Q: What does HISS give for Re3N [P-6m2]?
A: The density of electronic states g(E) within roughly 0.2 eV on either side of the Fermi level is 0.343 states/eV per atom and the Fermi velocity averaged over the Fermi surface is 7.328 10⁵ m/s.

Task: estimate the r2SCAN+rVV10 result for Ag$_2$CdO$_4$Pb [I$\bar{4}$2m].
Answer: density of electronic states g(E) within roughly 0.2 eV on either side of the Fermi level 0.310 states/eV per atom

Q: What does LDA give for CuNiTi$_4$ [P4/mmm]?
A: The density of electronic states g(E) within roughly 0.2 eV on either side of the Fermi level is 0.590 states/eV per atom.

Q: What does r²SCAN give for CN$_3$TiW$_3$ [P4mm]?
A: The density of electronic states g(E) within roughly 0.2 eV on either side of the Fermi level is 0.434 states/eV per atom.

Task: estimate the LDA result for AsBiSb$_2$Sc$_4$ [P2/m] ((001) biaxial strain, ε$_∥$ = -3.6%, ε$_⊥$ = 0).
Answer: density of electronic states g(E) within roughly 0.2 eV on either side of the Fermi level 0.198 states/eV per atom

Task: estimate the WC result for Nb$_2$Ru [I4/mcm] (using the Nb$_2$Fe cell parameters).
Answer: density of electronic states g(E) within roughly 0.2 eV on either side of the Fermi level 1.012 states/eV per atom

Q: What does HSE12s give for ZrNiSi4 [R-3m] (remark: doubtful: the average over energy may be far from the value at the Fermi level itself, and can even change the other way)?
A: The density of electronic states g(E) within roughly 0.2 eV on either side of the Fermi level is 0.227 states/eV per atom.

Q: What does r2SCAN+rVV10 give for FeGa$_5$Hf [P4/mmm]?
A: The density of electronic states g(E) within roughly 0.2 eV on either side of the Fermi level is 0.340 states/eV per atom.